Computed values

MgHfO3 (I4/mcm); DFT-PBEsol; lattice constant a: 5.531 Å; lattice constant c: 7.955 Å; density: 6.845 g/cm³; mean distance to the nearest neighbour: 2.097 Å
beta-Ge3N4 (P63/m); DFT (LDA); lattice constant a: 8.001 Å; lattice constant c: 3.064 Å; density: 5.356 g/cm³; mean distance to the nearest neighbour: 1.825 Å; vs experiment: a = 8.032, c = 3.078 Å (β); Ge3N4 (phase not stated): density = 5.24 g/cm³ (298 K)
tetragonal Sn3CdPb2Te6 (P4/mmm), -0.5% strain applied along the [110] axis; DFT-PBEsol; lattice constant a: 4.439 Å; lattice constant c: 18.82 Å; density: 7.383 g/cm³; mean distance to the nearest neighbour: 3.079 Å; shortest distance from Sn to its first shell of neighbours: 3.068 Å; longest distance from Sn to its first shell of neighbours: 3.181 Å
trigonal WNbS3Se (P3m1), -2% strain applied along the [11-20] axis; PBE+D3(BJ); lattice constant a: 3.256 Å; lattice constant c: 12.15 Å; density: 6.812 g/cm³; mean distance to the nearest neighbour: 2.448 Å; shortest distance from Nb to its first shell of neighbours: 2.448 Å; longest distance from Nb to its first shell of neighbours: 2.462 Å